DFT-r2SCAN predicts that C6Hf4Sc (I4/mmm) has a calculated band gap Eg of 0.00 eV.

PBE0 gives LuScO3 (P63cm) a calculated band gap Eg of 5.49 eV.

DFT-HSE06 predicts that vanadium monoxide (P63/mmc) has a calculated band gap Eg of 3.29 eV.

As measured, GaP (F-43m) has a band gap of 2.24 eV (sphalerite, 298 K). HSE06+D3 gives zinc-blende GaP (F-43m) a calculated band gap Eg of 2.22 eV.

DFT-HSE06 gives BeF4LiNa (Pnma) a calculated band gap Eg of 9.98 eV.

QSGW gives BiLaO4 (Cmc21) a calculated band gap Eg of 3.74 eV.

DFT-HSE06 gives Ru2Ga2Ge6Te3 (P-6m2) a calculated band gap Eg of 0.00 eV.

DFT-HSE06 predicts that BeAs2O6 (P42/mnm) has a calculated band gap Eg of 3.52 eV.